DFT results

* Ti (space group P63/mmc), Cd migration by the vacancy mechanism, on Ti's site, paired with a vacancy of Ti: RPBE on r2SCAN geometries (remark: not checked against measurements; a structure wasn't relaxed in its final electronic state) migration energy in the (001) plane 0.69 eV, upper limit on the migration energy for diffusion in all three dimensions 0.71 eV, E_saddle,max (solute hops) − E_min (solute–vacancy pair) 0.56 eV, vacancy–solute binding energy, positive for attraction 0.18 eV
* the reaction Mo(C6H6)* → Mo* + C6H6* on Mo(321): harmonic transition-state theory on rev-vdW-DF2 (remark: this method missed its lab check on barriers; an adsorbate's ring lies on the surface, and has nearly left its metal) log10(kf/s⁻¹) at 200 °C 8.2, log10(kf/s⁻¹) at 300 °C 9.1, log10(kf/s⁻¹) at 400 °C 9.7
* reaction SiH3CH3* → CH3* + SiH3* on Si-terminated tetragonal MoSi2(112) precovered with 12.1 O per nm², simulation cell of 1.24 nm² in the surface plane: rev-vdW-DF2 (remark: not checked against measurements; the surface itself rearranges; the layer rearranges into a higher form than its reference, and a lower one may exist; the layer has a lower arrangement that the search missed; may include a further rebuilding of the surface) energy change of the surface reaction, each species adsorbed on its own -0.58 eV
* gas-phase ligand exchange between NbH3Cl2 and AlH3 to form NbH4Cl and AlH2Cl: ωB97X-D3(BJ) length of the newly formed Nb–H bond in the first product 1.78 Å, Mayer bond order of the first product's new niobium–hydrogen bond 0.96, Hirshfeld stockholder charge on the first product's niobium atom 0.66 e, Al-Cl distance (new bond, second product) 2.10 Å, Mayer bond order of the second product's new aluminum–chlorine bond 1.18, Al Hirshfeld charge (product 2) 0.52 e
* O vacancy with 2 N in place of 2 O beside it near the interface of Al2SiO5 on GaN(0001), amorphous Al2SiO5 on GaN(0001) (Ga face), interface no. 1, 0.8 Å from the interface into the Al2SiO5: DFT-r2SCAN (remark: one site in one model; a metastable level in HSE06; includes a wider rearrangement of the stack; its depth differs with its charge; the same calculation in HSE06 missed its lab check) Et − Ev (+1/0), GaN 0.06 eV
* amorphous indium gallium zinc oxide with an atomic ratio of In:Ga:Zn = 2:1:2, O atom (bonded to 2 In, 1 Ga and 1 Zn; 3.32 Å from the defect) at an O vacancy (charge 0; the missing O was bonded to 3 In and 1 Zn; nearest metals In at 1.7 Å, Zn at 1.8 Å, In at 2.1 Å, In at 2.6 Å and Zn at 3.5 Å): LAK on r2SCAN geometries (remark: such values missed their lab check; a learned potential made the glass) ¹⁷O NMR quadrupolar coupling parameter C_Q -3.33 MHz
* monoclinic hafnium dioxide, Sc-for-Hf substitution next to Cu in an interstitial position, charge +1, spin 1/2, about C1 symmetry, nucleus: Hf with 7 O at 2.05 to 2.22 Å and 1 Cu at 2.59 Å, 2.59 Å from the atom with the most spin: PBEsol on HSE06 geometries net unpaired spin inside the atomic Voronoi polyhedron -0.004 electrons
* ordered Mg0.125Zn0.875Se (space group F-43m, No. 216), Cl-for-Se substitution, ordered-alloy host, Wyckoff position 16e, coordinated by 3 Zn and 1 Mg (mean bond length 2.47 Å): DD-RSH-CAM (remark: this method missed its lab check) highest stable charge state 1 e, lowest stable defect charge state 0.00 e
* amorphous In-Zn oxide (In:Zn = 1:5), Zn atom (bonded to 4 O at 1.91 to 2.09 Å), defect-free, quenched sample 6: DFT-r2SCAN (remark: such values missed their lab check; a learned potential made the glass) ⁶⁷Zn quadrupolar coupling constant C_Q 36.1 MHz, EFG tensor asymmetry 0.20
* aqueous In(OH)2(H2O)-AsH2 + HF reaction (In–As cleavage, InAs cluster model), 1 further explicit water, [etchant] = 1 M, path with the metal binding the incoming group first: ωB97M-V/C-PCM//B3LYP-D4 (remark: this method missed its lab check; the metal has fewer neighbors than in many solids, so may react far more easily than its film; the metal may hold too few waters; ωB97M-V's barriers on metals are below measured ones) ΔG‡ at 25 °C (maximum rise in G from the reactants or any prior minimum) 115.0 kJ mol⁻¹, log10 of the pseudo-first-order Eyring rate constant per bond in s⁻¹ at 25 °C and 1 mol/L etchant -7.4
* pristine palladium (111) substrate, N atom (in C6H18N3Ti; bonded to 2 C and Ti, and to Pd of the surface; one of 2 alike) of the adsorbed product of the step Ti(NMe2)4 → Ti(NMe2)3* + NMe2*, 0.95 nm⁻² coverage: r2SCAN ΔSCF on r2SCAN+rVV10 geometries (remark: not checked against measurements; the product may have lower forms) N 1s binding energy shift with respect to N bound to 2 C and one Ti in gas-phase TDMAT (work function of the adsorbate-free surface added) 0.53 eV, initial-state part of the N 1s shift (relative to N bonded to 2 C and Ti in gaseous Ti(NMe2)4, after adding the adsorbate-free surface's work function) 2.94 eV, final-state (screening) part of the N 1s shift (relative to N bonded to 2 C and Ti in gaseous Ti(NMe2)4, after adding the adsorbate-free surface's work function) -2.41 eV
* Br-adsorbed Nb(110) (θ = 6.5 Br/nm², initially adsorbate-free surface), reaction HBr(g) → Br(surface) + 1/2 H2(g), lateral cell area of 0.92 nm²: rev-vdW-DF2//r2SCAN+rVV10 (remark: r2SCAN+rVV10 missed its lab check) average reaction energy from zero to this coverage -2.62 eV